Computed values

Compound & Symmetry & Method & Splitting of the top two valence bands [eV] \\
\hline
C5H6OS2 & P2_1/c & r²SCAN+rVV10 & 0.00 \\
PtSmF7 & P2_1/c & r2SCAN & 0.00 \\
TaBaKS4 & P2_1/m & r²SCAN+rVV10 & 0.02 \\
Ag3La2CsS5 & Cmcm & r²SCAN+rVV10 & 0.00 \\
BiSrBa3O6 & R-3 & r2SCAN & 1.55 \\
CaPbSn2S4 & P2/m & r²SCAN+rVV10 & 2.18 \\
zinc silicate-III & Pnma & r2SCAN & 0.09 \\
C7H3NF2 & P-1 & r²SCAN+rVV10 & 0.10 \\
RbLa3F10 & Fm-3m & r2SCAN & 0.00 \\
C5H7I3N2 & P-1 & r²SCAN+rVV10 & 0.18 \\
C28H18N4O2 & P-1 & r²SCAN+rVV10 & 0.45 \\
platinum tetrafluoride & Fdd2 & r2SCAN & 0.05 \\
PtAgLiF6 & P-31c & r2SCAN & 0.00 \\
Be2LiK2F7 & P-42_1m & r2SCAN & 0.00 \\
Na8GeP4 & Fd-3m & r2SCAN & 0.00 \\
Ta3AgO8 & P2_1/c & r2SCAN & 0.00 \\